{"compound": "KTh2Te2Se(01-12)", "space_group": "P-3m1, #164", "method": "DFT-PBEsol", "surface energy γ [J m⁻²]": 0.52}
{"compound": "aluminum vanadium oxide (Al2VO4)", "space_group": "Pnma, #62", "system": "neutral vanadium vacancy", "method": "r²SCAN+U", "change in total cell magnetization due to one vacancy [μB]": 1.07}
{"compound": "B2AsP", "space_group": "P-4m2", "method": "a fit to the RPA's screening (on r²SCAN's bands)", "range-separation parameter of the model dielectric function [Å⁻¹]": 1.38}
{"compound": "Tm3BO6(021)", "space_group": "Cmc21, #36", "method": "DFT-r2SCAN", "remark": "may be polar", "surface energy γ [J m⁻²]": 1.62}
{"compound": "CuZn7Ge8N16", "space_group": "P1, #1", "method": "DFT-r2SCAN", "theoretical electronic band gap [eV]": 0.28}
{"compound": "Sc5Se5S3", "space_group": "P21", "system": "(001) surface", "method": "DFT-r2SCAN", "remark": "on (001), O next to Sc, H to S", "dissociation barrier of adsorbed H2O (r2SCAN) [eV]": 0.74, "DFT-r2SCAN transition-state energy for bond cleavage in H2O [eV]": -0.51, "r2SCAN energy of H2O fragments coadsorbed on neighboring sites [eV]": -1.44}
{"compound": "tungsten rhenium beryllium silicide (WReBe3Si)", "space_group": "P63mc, #186", "system": "(11-20) surface plane", "method": "DFT-r2SCAN", "surface energy γ [J m⁻²]": 2.25}
{"compound": "nickel copper silicide (Ni2CuSi)", "space_group": "P4/mmm, #123", "method": "DFT-r2SCAN", "net magnetization [μB/atom]": 0.00}
{"compound": "HfTi3C3N", "space_group": "P21/m, #11", "method": "DFT-r2SCAN", "theoretical electronic band gap [eV]": 0.00}
{"compound": "lanthanum platinum arsenide (La2PtAs2)", "space_group": "P63/mmc, #194", "method": "r²SCAN+rVV10", "formation energy per atom [eV/atom]": -1.61}
{"compound": "zinc-blende indium arsenide(110)", "space_group": "F-43m, #216", "experiment": "surface energy 0.43 J/m² (single crystal, (110) face, indentation)", "method": "r²SCAN+rVV10", "surface energy γ [J m⁻²]": 0.69}
{"compound": "Ta-W-Mo compound TaW2Mo2", "space_group": "P4/nmm, #129", "system": "(105) surface plane", "method": "DFT-r2SCAN", "surface energy γ [J m⁻²]": 3.26}